First-principles data

## La₃Cu₃Bi₄ (space group I4̄3d, no. 220)
HSE06 results
calculated lowest direct bandgap: 0.59 eV

## RuAsSe (space group P2₁/c, no. 14)
r2SCAN+rVV10 results
E_f: -0.6 eV/atom

## SrNi₂Ge (space group P6₃/mmc, no. 194)
r2SCAN results
density: 6.06 g cm⁻³
energy relative to the most stable decomposition products: 2 meV/atom
E_coh per atom: 4.16 eV/atom
DOS(EF): 0.55 per eV per atom

## ordered Ga₂Te₁.₇₅Se₁.₂₅ (space group P1, no. 1)
r2SCAN+rVV10 results
E_f: -0.5 eV/atom

## LiGa₂AlTe₃ (space group P2/c, no. 13)
an independent-particle absorption spectrum (r2SCAN+rVV10, shifted to HSE06's gap) results
calculated optical absorption edge minus bandgap: 0.53 eV
birefringence at a wavelength of 589 nm: 0.012
refractive index n (λ = 589 nm): 3.23

## Sr₃LuBi₃ (space group P2₁3, no. 198), temperature: 600, bands: hse06, carriers: electrons, doping: 19
phonons at Γ and the response to a field (r2SCAN+rVV10) results
relative permittivity εr (static, AMSET input): 24.9
effective energy of the polar optical phonons: 13 meV

## Sr₂GaNbO₆ (space group Fm3̄m, no. 225)
PBE0, of the electrons alone, at long wavelengths results
optical anisotropy Δn: 0.000
n: 2.031

## Zn₂HfTiN₄ (space group Pc, no. 7)
DD-RSH-CAM with spin-orbit coupling results
calculated E_gap: 3.3 eV

## CuGaO2 (space group I-4m2)
r2SCAN+U results
E_f: -1.5 eV/atom

## AgZn₃ (space group P6̄m2, no. 187)
r2SCAN results
root mean square Fermi velocity: 12.41 10⁵ m/s
plasma frequency ωp along a: 7.79 eV
ωp,b: 7.79 eV
plasma frequency ωp along c: 8.30 eV

## RaAu₂SnS₄ (space group I222, no. 23)
r2SCAN results
modulus of rigidity: 11 GPa
Young's modulus: 29 GPa

## Ba₂FeScO₆ (space group P6₃mc, no. 186)
r2SCAN+U results
net magnetization: 0.0 μ_B/atom

## sodalite-type SrB₃C₃
the RPA on formation and cohesion (on r2SCAN's orbitals) results
compound formation energy from RPA total energies: -0.02 eV/atom
atomisation energy per atom within the random phase approximation (RPA): 5.68 eV/atom

## PbNiO₃ (lead nickelate) (space group Pnma, no. 62), temperature: 300
Boltzmann equation in PET-OMat, on a structure that the potential relaxed and DFT didn't results
proportion of lattice thermal conductivity due to interband phonon tunnelling at 300 K (Boltzmann transport, machine-learned interatomic potential): 12.60 %
4-phonon scattering normalised by total scattering for heat-transporting modes at 300 K (phonon Boltzmann equation, MLFF): 6.0 %
Λ at κ_cum/κL = 0.5 (MLP-based phonon BTE, 300 K): 19.8 nm
a-axis lattice thermal conductivity at 300 K (BTE, machine-learned potential): 3.47 W/(m K)
κ_lat along the b axis at 300 K from the phonon Boltzmann equation with a machine-learned potential: 1.96 W/(m K)
κL along c at 300 K (MLIP-BTE): 3.16 W/(m K)

## Co₃AlO₆ (space group R3, no. 146), temperature: 300, grain: 20
r2SCAN results
phonon thermal conductivity along the c axis at 300 K from r2SCAN Boltzmann transport calculations: 66.86 W/(m K)

## Ba₂Sc₂O₅ (space group Pbam, no. 55)
r2SCAN results
remark: without LO-TO splitting
top zone-centre optical mode: 725 cm⁻¹